Simulation summary

When a neutral Si monovacancy (3-fold site) in Ge2Si3C3 (Amm2, no. 38) (32-atom supercell) is calculated with r2SCAN meta-GGA, the density of states within about 0.4 eV of the Fermi level is 0.101 states/eV per atom. When Cu-site Zn in CuAuZr (P-6m2, no. 187) (1/12 substitution) is calculated with HSE06 hybrid DFT, the density of states within about 0.4 eV of the Fermi level is 0.494 states/eV per atom. When Mo substituting for Nb in WC-type NbN (P-6m2) (25% Mo) is calculated with rev-vdW-DF2, the density of states within about 0.4 eV of the Fermi level is 0.273 states/eV per atom. We ran HSE06 hybrid DFT on N-site P (site 2 of 5) in ordered Zr0.375Ti0.625N (F222, no. 22) (1/16 substitution) and found that its density of states within about 0.4 eV of the Fermi level is 0.324 states/eV per atom.